First-principles data

We ran DFT (LDA) on ZrO2 (polar orthorhombic Pca2₁) doped with Ca on 3.12% of the cation sublattice and charge-balanced by vacancies on 1.56% of O sites (ε = -2% (biaxial), (001) film, Zr31CaO63 SQS supercell, uniform P reversal, oxygen moving across the cation planes via a Pbcm structure) (remark: the same calculation in r2SCAN+rVV10 missed its lab check; real films switch at far lower fields) and found that its intrinsic coercive field from the path's steepest slope (forward) is 18.1 MV/cm and its intrinsic coercive field from the path's steepest slope (backward) is 18.9 MV/cm.

When the reaction Rh(acac)(cod)(g) + 3/4 AlH3(N(CH3)3)(g) → Rh(s) + 3/4 AlH3(g) + CH2CO(g) + 23/4 C2H4(g) + 3/4 HCN(g) + CO(g) (acac: acetylacetonate, cod: 1,5-cyclooctadiene) is calculated with RPBE//rev-vdW-DF2 (remark: this method missed its lab check, putting depositions too far uphill), the electronic reaction energy is 5.80 eV, the reaction free energy with each gas at 1 bar (200 °C) is -1.12 eV, the reaction free energy with each gas at 1 bar (300 °C) is -2.40 eV and the reaction free energy with each gas at 1 bar (400 °C) is -3.66 eV.